DFT (r2SCAN) run on Zr2Pd2Zn (#127) (remark: metallic, and in good metals electrons carry most of the heat) finished: ratio of bulk to shear moduli (K/G) = 3.49, longitudinal elastic wave velocity (v_l) = 4.79 km/s, v_t = 2.18 km/s, average sound velocity = 2.46 km/s, Θ_D = 277 K, minimum phonon thermal conductivity = 0.73 W m-1 K-1
r2SCAN+rVV10 run on ordered SrTe0.5S0.5 (#123) finished: ratio of bulk to shear moduli (K/G) = 1.53, longitudinal elastic wave velocity (v_l) = 4.33 km/s, v_t = 2.55 km/s, average sound velocity = 2.83 km/s, Θ_D = 264 K, minimum phonon thermal conductivity = 0.52 W m-1 K-1